First-principles data

Crystal & Symmetry & System & Theory & Remark & Result \\
\hline
splitting of surface-bound SiH$_{2}$Cl$_{2}$ into adsorbed SiHCl$_{2}$ and one hydrogen adatom on the silicon-terminated (112) face of tetragonal WSi$_{2}$ precovered with 14.5 fluorine atoms per square nanometer & - & supercell area of 1.24 nm² & rev-vdW-DF2 & the layer has a lower arrangement that the search missed; the surface itself rearranges; counts from the reactant's rearranged layer; may include a further rebuilding of the surface & d$_{TS}$(Si-H), breaking bond 2.03 Å; modulus of the imaginary harmonic frequency of the transition structure on a rigid slab 783 cm^-1; Bader charge on the adsorbate in the transition state (net) -0.25 e; ZPE difference between transition state and initial state -0.07 eV \\
rutile germanium dioxide & - & vanadium on the Ge site, charge -1, spin 1, about D2h symmetry, nucleus: O with 3 Ge at 1.87 to 1.92 Å, 3.94 Å from the atom with the most spin, mean of 8 alike & r²SCAN on HSE06 geometries & in a test radical the isotropic part was over 25% off the all-electron value & isotropic hyperfine interaction with the oxygen-17 nucleus -0.76 MHz; anisotropic part b of the ¹⁷O hyperfine interaction (A∥ = a$_{iso}$ + 2b) -0.17 MHz \\
HZO (HfZrO$_{4}$) & No. 7 & $\mathrm{Vac_{O}}$–$\mathrm{Vac_{O}}$, two O sites: 2 Hf + 1 Zr at d̄ = 2.11 Å, and 2 Hf + 2 Zr at d̄ = 2.19 Å, M = 1 μB (q = -1), 0 μB (q = -2), metastable at q = -1 & HISS + one-dimensional multiphonon theory with HSE06 coupling & one charge is never the lowest (negative U); such values missed their lab check badly, and real capture can be far faster & electron capture cross-section σ$_{n}$ at room temperature via direct multiphonon emission, defect charge q = -1 before capture 9.4e-16 cm² \\
β-Ga$_{2}$O$_{3}$($\bar{2}$01) capped with amorphous SiO$_{2}$ & - & Si atom (bonded to 4 O at 1.61 to 1.73 Å; 2.9 Å from the defect's centre; 0.3 Å into the amorphous SiO2 from the interface) at an O vacancy (charge +2; 1.3 Å into the amorphous SiO2 from the interface) in a stack & r²SCAN ΔSCF on HSE06 geometries & atoms' shifts narrowly missed their lab check; one small model of the interface; includes a wider rearrangement of the stack; atoms move off their sites; the frozen core made Si's shifts 12% too large in test molecules & E$_{B}$(Si 2p, with defect) − E$_{B}$(Si 2p, same atom without defect) 0.74 eV \\
O/Rh(111) with 24.1 O atoms nm⁻² adsorbed on the originally clean surface & - & 0.75 nm² supercell & RPBE//r²SCAN+rVV10 & a rebuilt layer, which a real surface needn't reach; r2SCAN+rVV10 missed its lab check on level shifts; r2SCAN+rVV10's magnetism here may be an artefact & electronic work function 5.43 eV; modification-induced work function change, ΔΦ 0.44 eV \\
bare WC(0001), ending in W & - & ordered monolayer of the amine C10H6F17N (R-NH2 → RNH2*, R = 1H,1H,2H,2H-perfluorodecyl) & optB88-vdW on rev-vdW-DF2 geometries & this kind of calculation missed its lab check & energetically most favorable coverage on a per-molecule basis (out of 2.28, 2.73 and 3.42) 3.42 molecules/nm² \\
amorphous ternary oxide containing indium and zinc in a mole ratio of 1 to 2 & - & O atom (bonded to 1 In and 3 Zn; 3.52 Å from the defect) at an O vacancy holding one H (charge -1; as H on metal; the missing O was bonded to 2 In and 2 Zn; nearest metals Zn at 1.9 Å, In at 2.1 Å, Zn at 2.4 Å, In at 2.5 Å and Zn at 2.9 Å) & HSE06 on r²SCAN geometries & such values missed their lab check; a learned potential made the glass; it may ionize in a larger cell; metals trap two of the electrons, and in HSE06 such forms are almost never as stable as charge +1; includes a lasting rearrangement of the glass & C_Q(¹⁷O) -1.80 MHz \\
MoCl$_{4}$(a) → MoCl$_{3}$(a) + Cl(a) on the Mo(321) surface with a preadsorbed chlorine density of 7.2 atoms/nm² & - & supercell area of 1.11 nm² & rev-vdW-DF2 & the saddle has no imaginary mode on a rigid slab; the layer rearranges into a higher form than its reference, and a lower one may exist; the saddle is mainly another motion than the bond's breaking & d$_{TS}$(Mo-Cl), breaking bond 2.65 Å; Bader charge on the adsorbate in the transition state (net) -1.51 e; ZPE difference between transition state and initial state 0.00 eV \\